Formula	Space group	System	Theory	Result
monoclinic K2LaYO4	P2/m, no. 10	[010], [001] shear strain component = +3.38%	DFT (r2SCAN)	strain energy E_s 2.057 meV per atom; shearing stress 1.126 GPa
tetragonal HgCdC4N4S4	I-4, no. 82	+3% strain along the [100] axis, no transverse cell relaxation	DFT (PBEsol)	strain energy E_s 1.080 meV per atom; uniaxial stress (tension positive) 0.530 GPa
tetragonal ordered Ge0.125Si0.875	P-4m2, no. 115	ε_[001] = -4.5%, uniaxial	Tersoff (force field)	strain energy E_s 11.94 meV per atom; uniaxial stress (tension positive) -4.018 GPa
trigonal Sc2C	P-3m1, no. 164	ε_biax = -1% in the (0001) plane	PET-OMat-S (machine-learned potential)	strain energy E_s 2.616 meV per atom; average in-plane stress (tensile positive) -2.334 GPa
c-BN	-	ε_biax = -0.5% in the (111) plane	BLYP+D3(BJ)	strain energy E_s 0.988 meV per atom; average in-plane stress (tensile positive) -5.311 GPa
Ti3Au	P4/mmm	-1% biaxial strain in the (001) plane	PET-OMAD-S (machine-learned potential)	strain energy E_s 0.607 meV per atom; average in-plane stress (tensile positive) -0.644 GPa
akimotoite (MgSiO3)	R-3, no. 148	ε_[1-100] = +0.75%, uniaxial	DFT (PBEsol)	strain energy E_s 0.554 meV per atom; uniaxial stress (tension positive) 2.671 GPa
Ge5Si3	Pm	+1.2% biaxial strain in the (001) plane	Tersoff (force field)	strain energy E_s 3.509 meV per atom; average in-plane stress (tensile positive) 2.129 GPa